Formula  Space group  Theory  Result
C26H20O4  P-1  HSE06  calculated least direct gap 4.94 eV; calculated band gap with spin-orbit coupling 4.93 eV
lanthanum aluminum chromium oxide La3Al2CrO9  P-3m1  HSE06  calculated least direct gap 4.17 eV
CaPbLa2O6  R3  HSE06  calculated least direct gap 4.15 eV; calculated band gap with spin-orbit coupling 3.79 eV; calculated least direct gap with spin-orbit coupling 4.13 eV
Cs4PdP2S8  P-1  r2SCAN+rVV10  calculated least direct gap 2.07 eV
indium selenide InSe3  P1  r2SCAN+rVV10  calculated least direct gap 1.32 eV
YScOSe2  P4/nmm  HSE06  calculated least direct gap 0.61 eV; calculated band gap with spin-orbit coupling 0.48 eV; calculated least direct gap with spin-orbit coupling 0.48 eV
BaCu2P2S6  P-1  HSE06  calculated least direct gap 3.07 eV; calculated band gap with spin-orbit coupling 2.95 eV
Y2Cr3O12  Fddd  r2SCAN  calculated least direct gap 2.29 eV
rubidium radium bromide Rb2RaBr4  I-42d  HSE06  calculated least direct gap 5.41 eV; calculated band gap with spin-orbit coupling 5.24 eV; calculated least direct gap with spin-orbit coupling 5.24 eV
Sr2ScWO6  P21/c  HSE06  calculated least direct gap 1.15 eV
C22H8F8  P-1  r2SCAN+rVV10  calculated least direct gap 2.74 eV
Y2Te2Se  Ibam  HSE06  calculated least direct gap 0.77 eV; calculated band gap with spin-orbit coupling 0.31 eV; calculated least direct gap with spin-orbit coupling 0.76 eV